Calculations on a defect pair of substitutional Y on the Hf site and an interstitial H atom in ordered Hf0.5Zr0.5O2 (space group Pc) (polar orthorhombic phase, Hf and Zr in alternate (001) planes, charge 0, atom: Y with 7 O at 2.15 to 2.34 Å, part of the defect) with r2SCAN ΔSCF (remark: such values missed their lab check, which had only other elements) yield an Y 3d core-level shift with respect to Y_Hf in the -1 charge state of 0.25 eV, an Y 3d initial-state CLS vs. Y_Hf (q = -1) of 0.24 eV and a final-state component of the Y 3d CLS (vs. Y_Hf with q = -1) of 0.01 eV.
Calculations on Y on La's site next to interstitial O in hexagonal La2O3 (space group P-3m1) (charge +2, on the O site with 4 La at 2.37 to 2.45 Å, atom: Y with 6 O at 2.20 to 2.33 Å, part of the defect) with HSE06 ΔSCF on r2SCAN geometries (remark: such values missed their lab check, which had only other elements) yield an Y 3d core-level shift with respect to Y_La in the 0 charge state of -0.05 eV.
Calculations on substitutional Sc on the Y site in cubic Y2O3 (space group Ia-3) (charge 0, on the Y site with 6 O at 2.28 Å, atom: Y with 6 O at 2.24 to 2.34 Å, 4.0 Å from the defect) with PBEsol ΔSCF on r2SCAN geometries (remark: such values missed their lab check, which had only other elements) yield a ΔEB(Y 3d) relative to the same site in the perfect lattice of 0.01 eV and a ΔEB(Y 3d) relative to the perfect-crystal Y site average of -0.01 eV.